Task: estimate the r2SCAN+rVV10 result for Y8ZnTe4Se3 in R-3m, #166.
Answer: mean Bader charge (Y) 1.66 e, mean Bader charge (Zn) -2.31 e, mean Bader charge (Te) -1.47 e and mean Bader charge (Se) -1.68 e

Task: estimate the r2SCAN+U result for α-quartz-type FePO4.
Answer: mean Bader charge (Fe) 1.98 e, mean Bader charge (P) 3.90 e and mean Bader charge (O) -1.47 e

Q: What does DFT-r2SCAN give for ZrTiPdCu in P4mm, #99?
A: The mean Bader charge (Zr) is 0.64 e, the mean Bader charge (Ti) is 0.99 e, the mean Bader charge (Pd) is -1.07 e and the mean Bader charge (Cu) is -0.56 e.

Q: What does DFT-r2SCAN give for SnP2 in Cmmm, #65?
A: The mean Bader charge (Sn) is 0.58 e and the mean Bader charge (P) is -0.29 e.

Task: estimate the DFT-r2SCAN result for Ta4Rh5Ir4 in I4/m.
Answer: mean Bader charge (Ta) 1.59 e, mean Bader charge (Rh) -0.59 e and mean Bader charge (Ir) -0.85 e

Q: What does r2SCAN+rVV10 give for FrBrCl3 in P1, #1?
A: The mean Bader charge (Fr) is 0.90 e, the mean Bader charge (Br) is 0.12 e and the mean Bader charge (Cl) is -0.34 e.

Q: What does DFT-r2SCAN give for K2PbO3 in P63/mcm?
A: The mean Bader charge (K) is 0.82 e, the mean Bader charge (Pb) is 1.99 e and the mean Bader charge (O) is -1.21 e.

Q: What does r2SCAN+rVV10 give for LiZnI3 in P-1, #2?
A: The mean Bader charge (Li) is 0.89 e, the mean Bader charge (Zn) is 0.81 e and the mean Bader charge (I) is -0.57 e.

Task: estimate the DFT-r2SCAN result for La5CoAl2 in Pbam, #55.
Answer: mean Bader charge (La) 0.96 e, mean Bader charge (Co) -1.72 e and mean Bader charge (Al) -1.54 e

Task: estimate the DFT-r2SCAN result for Mg8RhPd2 in Immm, #71.
Answer: mean Bader charge (Mg) 1.45 e, mean Bader charge (Rh) -4.59 e and mean Bader charge (Pd) -3.50 e

Q: What does r2SCAN+rVV10 give for C12H12N10O10S2Zn in P-1, #2?
A: The mean Bader charge (Zn) is 1.38 e, the mean Bader charge (C) is 0.61 e, the mean Bader charge (O) is -0.89 e, the mean Bader charge (N) is -0.93 e, the mean Bader charge (H) is 0.17 e and the mean Bader charge (S) is 3.71 e.

Task: estimate the DFT-r2SCAN result for Sc4IrGe8 in Pmm2.
Answer: mean Bader charge (Sc) 1.54 e, mean Bader charge (Ir) -1.42 e and mean Bader charge (Ge) -0.59 e

Task: estimate the DFT-r2SCAN result for VRh2Cu in P4/mmm.
Answer: mean Bader charge (V) 1.26 e, mean Bader charge (Rh) -0.63 e and mean Bader charge (Cu) 0.00 e

Q: What does DFT-r2SCAN give for TaVGaC in P-6m2, #187?
A: The mean Bader charge (Ta) is 1.30 e, the mean Bader charge (V) is 1.25 e, the mean Bader charge (Ga) is -0.65 e and the mean Bader charge (C) is -1.90 e.

Task: estimate the r2SCAN+U result for Na2Co2TeO6 in C2/m, #12.
Answer: mean Bader charge (Na) 0.88 e, mean Bader charge (Co) 1.37 e, mean Bader charge (Te) 3.34 e and mean Bader charge (O) -1.31 e

Q: What does DFT-r2SCAN give for BaAuAl2 in R-3m, #166?
A: The mean Bader charge (Ba) is 1.15 e, the mean Bader charge (Au) is -3.16 e and the mean Bader charge (Al) is 1.01 e.

Task: estimate the DFT-r2SCAN result for La4O3N in Pm-3m, #221.
Answer: mean Bader charge (La) 1.58 e, mean Bader charge (O) -1.48 e and mean Bader charge (N) -1.88 e

Task: estimate the DFT-r2SCAN result for CaNi9Zn2 in P4/mbm.
Answer: mean Bader charge (Ca) 1.36 e, mean Bader charge (Ni) -0.21 e and mean Bader charge (Zn) 0.27 e

Task: estimate the r2SCAN+U result for MnAl2AsO8 in Cmmm, #65.
Answer: mean Bader charge (Mn) 2.08 e, mean Bader charge (Al) 2.60 e, mean Bader charge (As) 2.94 e and mean Bader charge (O) -1.28 e

Task: estimate the DFT-r2SCAN result for KLiZnP2O7 in Pmc21.
Answer: mean Bader charge (K) 0.91 e, mean Bader charge (Li) 0.90 e, mean Bader charge (Zn) 1.39 e, mean Bader charge (P) 3.87 e and mean Bader charge (O) -1.56 e

Q: What does DFT-r2SCAN give for PaCoAl in P-62m, #189?
A: The mean Bader charge (Pa) is 1.14 e, the mean Bader charge (Co) is -2.09 e and the mean Bader charge (Al) is 0.95 e.

Task: estimate the DFT-r2SCAN result for SrRh2Zn5 in Immm.
Answer: mean Bader charge (Sr) 1.40 e, mean Bader charge (Rh) -1.03 e and mean Bader charge (Zn) 0.13 e

Q: What does r2SCAN+rVV10 give for BiCrTe2 in R-3m, #166?
A: The mean Bader charge (Bi) is 0.26 e, the mean Bader charge (Cr) is 0.99 e and the mean Bader charge (Te) is -0.62 e.

Q: What does DFT-r2SCAN give for Ag3SnF7 in Cm, #8?
A: The mean Bader charge (Ag) is 0.80 e, the mean Bader charge (Sn) is 2.82 e and the mean Bader charge (F) is -0.75 e.

Task: estimate the r2SCAN+rVV10 result for C12H22Er2O23 in P1, #1.
Answer: mean Bader charge (Er) 2.32 e, mean Bader charge (H) 0.49 e, mean Bader charge (C) 1.13 e and mean Bader charge (O) -1.26 e

Q: What does r2SCAN+U give for Ba3CuSb2O9 in Cc, #9?
A: The mean Bader charge (Ba) is 1.61 e, the mean Bader charge (Cu) is 1.21 e, the mean Bader charge (Sb) is 3.01 e and the mean Bader charge (O) is -1.34 e.

Task: estimate the r2SCAN+U result for K3Ti8O17 in Cm, #8.
Answer: mean Bader charge (K) 0.87 e, mean Bader charge (Ti) 2.31 e and mean Bader charge (O) -1.24 e

Q: What does DFT-r2SCAN give for LaRhPdSn2 in P21/m?
A: The mean Bader charge (La) is 1.60 e, the mean Bader charge (Rh) is -1.14 e, the mean Bader charge (Pd) is -0.81 e and the mean Bader charge (Sn) is 0.17 e.

Task: estimate the r2SCAN+rVV10 result for C9H23N3Si in P-1, #2.
Answer: mean Bader charge (N) -1.08 e, mean Bader charge (H) 0.01 e, mean Bader charge (Si) 2.90 e and mean Bader charge (C) 0.00 e

Q: What does DFT-r2SCAN give for Nb2RuSi2 in C2/m, #12?
A: The mean Bader charge (Nb) is 1.09 e, the mean Bader charge (Ru) is -1.34 e and the mean Bader charge (Si) is -0.42 e.

Task: estimate the DFT-r2SCAN result for ordered Rb0.5K0.5MgH3 in P4/mmm, #123.
Answer: mean Bader charge (Rb) 0.75 e, mean Bader charge (K) 0.79 e, mean Bader charge (Mg) 1.65 e and mean Bader charge (H) -0.81 e

Q: What does DFT-r2SCAN give for Ti6In2CO in Fm-3m, #225?
A: The mean Bader charge (Ti) is 1.16 e, the mean Bader charge (In) is -1.52 e, the mean Bader charge (C) is -2.34 e and the mean Bader charge (O) is -1.55 e.